Simulation summary

* hexagonal AsKPt (P6₃/mmc, hexagonal), no spin: r²SCAN bulk elastic modulus 54 GPa
* famatinite-type AsCu₃Se₄: r2SCAN+rVV10 net spin moment 0.00 μB/atom
* rhombohedral N₂TaTi (R3̄m, rhombohedral): r²SCAN density ρ 10.58 g/cc, energy above the lowest-energy combination of other phases 157 meV atom⁻¹, crystal binding energy relative to isolated atoms 7.05 eV atom⁻¹, density of states at the Fermi level 0.41 per eV per atom
* Ba3Fe2O8 (C2): r²SCAN (remark: the magnetic order is undecided) maximum local magnetic moment 2.06 μ_B, magnetization 0.00 T, magnetic energy difference ΔE = E_other − E_FM (lowest-energy other order) 0.0 meV per magnetic atom